vdW-DF run on Hf2N4Zr [#6], neutral N interstitial (N_i), vs. pure elements, 28 atoms/cell (remark: doubtful: it includes the strain energy of another functional's geometry) finished: formation enthalpy = 1.75 eV
GGA-PBE run on GeSi8C3 [P3m1], neutral Si vacancy (site 3 of 8), 36-atom cell, from the pure elements (remark: doubtful: it includes the strain energy of another functional's geometry) finished: formation enthalpy = -0.77 eV
r2SCAN meta-GGA run on Ge7Sn5 [#5], neutral missing Ge atom (v_Ge) (site 1 of 4), Sn-rich case, periodic cell with 24 atoms (remark: doubtful: the reference from which the result counts may be unsound) finished: formation enthalpy = 1.80 eV
PBEsol+D3 run on O4Sn3Zn [#25], neutral missing Sn atom (v_Sn) (site 1 of 2), vs. pure elements, 32 atoms/cell (remark: doubtful: it includes the strain energy of another functional's geometry) finished: formation enthalpy = 3.01 eV
SCAN run on Al2As2GaN [#44], neutral Al-on-Ga antisite (Al_Ga), vs. pure elements, 30 atoms/cell (remark: doubtful: it includes the strain energy of another functional's geometry) finished: formation enthalpy = -1.06 eV
TPSS run on AlBN2 [P-4m2], neutral B vacancy, 64-atom cell, from the pure elements (remark: doubtful: it includes the strain energy of another functional's geometry) finished: formation enthalpy = 6.48 eV
rev-vdW-DF2 run on B2Mo [#194], neutral missing Mo atom (v_Mo), B-rich case, periodic cell with 48 atoms (remark: doubtful: it includes the strain energy of another functional's geometry) finished: formation enthalpy = 1.90 eV
GGA-PBEsol run on Li15Si4 [#220], neutral missing Li atom (v_Li) (13-fold site), Li-rich case, periodic cell with 38 atoms finished: formation enthalpy = 1.32 eV
r2SCAN meta-GGA run on Mg4PbP2As2 [P4/mmm], neutral Pb-on-As antisite (8-fold site), 36-atom cell, from the pure elements finished: formation enthalpy = 2.41 eV
r2SCAN meta-GGA run on GeN8Si5 [#82], neutral missing N atom (v_N) (next to 1 Ge and 2 Si), vs. pure elements, 28 atoms/cell (remark: doubtful: it includes the strain energy of another functional's geometry) finished: formation enthalpy = 4.53 eV
WC run on GaAl2As3 [P3m1], neutral Al vacancy (site 2 of 2), 24-atom cell, from the pure elements (remark: doubtful: it includes the strain energy of another functional's geometry) finished: formation enthalpy = 3.60 eV
SevenNet-l3i5 (machine-learned potential) run on MoSi6W2 [#21], neutral Si-on-W antisite (Si_W), vs. pure elements, 36 atoms/cell finished: formation enthalpy = 3.23 eV